With rev-vdW-DF2, we obtain for the decomposition of surface-bound MoF₆ to surface-bound MoF₅ and F on Mo(110) already carrying 10.7 F adatoms per nm² (supercell area of 1.12 nm²) (remark: this method missed its lab check on clean surfaces' barriers; the layer has a lower arrangement that the search missed; the layer rearranges into a higher form than its reference, and a lower one may exist; any barrier to entering the layer is left out; DFT didn't follow the whole path) an apparent activation energy relative to the gas-phase reactant of -1.40 eV.